When a 2D sheet of GeSe (germanium(II) selenide) is calculated with HSE06+D3(BJ) (remark: doubtful), the ionization potential (IP) is 6.6 eV.

When a 2D sheet of BrIn2P (+2.4% biaxial strain in its plane) is calculated with HSE06@PBE (remark: doubtful: the k-points may have missed a band edge, or a crossing of bands), the ionization potential (IP) is 5.9 eV.

We ran DFT-LDA on a sheet of CrCl3 (on the lattice of CrBr3) and found that its ionization potential (IP) is 6.6 eV.

We ran DFT (PBE) on a 2D sheet of Ge4SSeTe2 (+3% biaxial strain in its plane) (remark: doubtful) and found that its ionization potential (IP) is 4.8 eV.

We ran MS2 on a 2D sheet of GaSbSe3 (remark: doubtful) and found that its ionization potential (IP) is 5.0 eV.

We ran DFT (PBEsol) on a sheet of BiSb3Se4Te2 (+1.6% biaxial strain in its plane) and found that its ionization potential (IP) is 5.7 eV.

We ran HSE06 hybrid DFT on a 2D sheet of SnO2 (tin(IV) oxide) and found that its ionization potential (IP) is 9.6 eV.

We ran PW91 on a 2D sheet of S4Se2W3 (remark: doubtful) and found that its ionization potential (IP) is 5.3 eV.

When a 2D sheet of S8Sn3Ti is calculated with r2SCAN meta-GGA, the ionization potential (IP) is 6.8 eV.

When a 2D sheet of HfSe4Zr is calculated with HSE06 hybrid DFT (remark: doubtful: the step to a band edge, which was taken from another method's bands, may not hold here), the ionization potential (IP) is 6.0 eV.

We ran HSE06 hybrid DFT on a sheet of BiSbSe3 and found that its ionization potential (IP) is 6.0 eV.

We ran r2SCAN meta-GGA on a sheet of Al4TeSeS2 (remark: doubtful) and found that its ionization potential (IP) is 5.7 eV.

We ran SCAN on a 2D sheet of Pt2S2Se4Ti (+2% uniaxial strain along a shortest lattice vector) (remark: doubtful) and found that its ionization potential (IP) is 6.0 eV.

When a 2D sheet of MoSeTe3W is calculated with r2SCAN+rVV10 (remark: doubtful), the ionization potential (IP) is 4.9 eV.

We ran HSE06@PBE on a sheet of GeSSe (remark: doubtful) and found that its ionization potential (IP) is 6.5 eV.

We ran LDA+U on a 2D sheet of PbO (plumbous oxide) and found that its ionization potential (IP) is 4.8 eV.